DFT results

Calculations on Sr2LaGa11O20 (Cm) with r²SCAN+rVV10 for the defects, against the other code's G0W0 band edges yield an n-type doping limit below the G0W0 CBM of 1.11 eV. Calculations on Ga3AlO6 (P-1) with r²SCAN for the defects, against the other code's G0W0 band edges yield an n-type doping limit below the G0W0 CBM of -0.10 eV.